Simulation summary

hybrid DFT (HSE06) run on tetragonal Fe2InTi (P4/mmm, No. 123), ++−− spin pattern finished: magnetic moment per atom = 0.00 μ_B/atom
DFT (PBEsol) run on cubic Br6KV (F-43m, No. 216) finished: Voigt–Reuss–Hill shear modulus = 2.11 GPa, Hill-averaged Young's modulus = 5.94 GPa, elastic tensor component C11 = 12.23 GPa, elastic tensor component C12 = 10.49 GPa, elastic tensor component C44 = 3.75 GPa, Poisson's ratio (Hill) = 0.410
DFT-LDA run on In7AlN4P4 (P3m1) (remark: doubtful: it includes the strain energy of another functional's geometry) finished: E_form = -0.17 eV per atom
DFT (PBEsol) run on tetragonal SiTiV (P4/nmm, No. 129) finished: softest optical mode frequency at q = 0 (negative if unstable) = 164.6 1/cm
r2SCAN+rVV10 run on trigonal HfPtS8Sn2 (P3m1, No. 156), +3.6% (0001) biaxial strain, out-of-plane dimension fixed finished: median photon energy hν for optical transitions = 4.518 eV, strain energy = 31.41 meV/atom, average in-plane normal stress (+ tensile, − compressive) = 5.997 GPa
DFT-LDA run on cubic ordered Cd0.5Zn0.5Pd (Fm-3m, No. 225) finished: mean atomic volume = 14.7 Å³ per atom
Stillinger-Weber (force field) run on rhombohedral ordered HgS0.2Se0.2Te0.6 (R3m, No. 160), +0.8% isotropic strain within the (0001) plane finished: mean atomic volume = 30.9 Å³ per atom
DFT (r2SCAN) run on Mg2CdHg3O6 (C2/m) finished: bulk modulus B = 101 GPa
DFT (r2SCAN) run on orthorhombic As2CrNi3 (Ibam, No. 72), at the lattice parameters of CrPd3As2 finished: DOS within ~0.4 eV of EF = 0.789 states/eV per atom, spin polarization near the Fermi level = 2.85 %, largest local magnetic moment (spin contribution) = 3.532 μB
optB88-vdW run on hexagonal palladium monotelluride (PdTe) (P6_3mc, No. 186) finished: E_form = -0.01 eV per atom; vs observed: PdTe (kotulskite, P63/mmc): formation enthalpy -37.7 kJ/mol (298.15 K)
PET-OMat-S (machine-learned potential) run on tetragonal Al4Gd2PtSi2 (I4/mmm, No. 139) finished: E_form = -0.74 eV per atom
TM run on tetragonal Ba2O5Sc2 (P4/mmm, No. 123), P = 20 GPa finished: mean atomic volume = 13.7 Å³ per atom
DFT (r2SCAN) run on Ca2IrInO6 (C2/m) finished: DOS within ~0.2 eV of EF = 0.409 states/eV per atom, spin polarization near the Fermi level = -99.86 %, largest local magnetic moment (spin contribution) = 1.164 μB
rVV10 run on orthorhombic carbon disulfide (CS2) (Pbcn, No. 60) (remark: doubtful) finished: electron effective mass = 1.23 m_0
DFT (r2SCAN) run on HfTaW2C4 (C2/m), +0.8% biaxial strain in the (001) plane finished: DOS within ~0.2 eV of EF = 0.209 states/eV per atom, strain energy = 3.092 meV/atom, average in-plane normal stress (+ tensile, − compressive) = 5.701 GPa
Stillinger-Weber (force field) run on orthorhombic ordered Cd0.75Hg0.25Se (Pmm2, No. 25) finished: bulk modulus B = 53 GPa
MACE-MPA-0 (machine-learned potential) run on rhombohedral Au2In2SbSn (R3m, No. 160) finished: softest optical mode frequency at q = 0 (negative if unstable) = 32.19 1/cm
PBEsol+D3 run on monoclinic ordered AgAlSe0.5S1.5 (C2, No. 5) finished: electron effective mass = 0.20 m_0
DFT (PBEsol) run on rhombohedral Co2Ni3Pt2 (R-3m, No. 166), uniaxial ε_[1-100] = -3.6%, ε⊥ = 0 finished: magnetic moment per atom = 0.84 μ_B/atom
Hartree-Fock run on Ga4Te2SeS (Pm), +1% uniaxial strain along [010] finished: calculated band gap = 6.57 eV
DFT-LDA run on trigonal Sb2Sn2Zn (P3m1, No. 156) (remark: doubtful: it includes the strain energy of another functional's geometry) finished: E_form = 0.10 eV per atom
DFT (PBEsol) run on cadmium bromide (CdBr2), atomically thin sheet finished: softest optical mode frequency at q = 0 (negative if unstable) = 75.47 1/cm
AM05 run on tetragonal CoNi5 (P4/mmm, No. 123), +1.5% (001) biaxial strain, out-of-plane dimension fixed finished: magnetic moment per atom = 0.79 μ_B/atom
hybrid DFT (HSE06) run on orthorhombic FePd14Pt (Amm2, No. 38) finished: calculated band gap = 0.00 eV
DFT (r2SCAN) run on ReMo2Te6 (C2/m) (remark: doubtful: it includes the strain energy of another functional's geometry) finished: E_form = -0.07 eV per atom
DFT (PBEsol) run on VAg6In (P4/mmm) (remark: not the ground state) finished: softest optical mode frequency at q = 0 (negative if unstable) = 82.72 1/cm
r2SCAN+D3(BJ) run on monoclinic C6H5FN2O2 (P2_1/c, No. 14) (remark: doubtful) finished: mh* (harmonic average over directions) = 3.663 m_0
hybrid DFT (HSE06) run on triclinic Ag3CuHg2S8Si2 (P1, No. 1), P = 1 GPa finished: calculated band gap = 1.73 eV
rVV10 run on triclinic C6H2Al2Cl2O4 (P-1, No. 2) (remark: doubtful) finished: mh* (harmonic average over directions) = 7.787 m_0
DFT (r2SCAN) run on rocksaline MgN2W finished: mh* (harmonic average over directions) = 0.370 m_0
DFT (PBEsol) run on tetragonal ordered In0.2Al0.8Sb0.8As0.2 (I-4, No. 82) finished: softest optical mode frequency at q = 0 (negative if unstable) = 65.06 1/cm
DFT (r2SCAN) run on cadmium fluoride (CdF2), atomically thin sheet finished: average in-plane Young's modulus Y2D = 41.18 N/m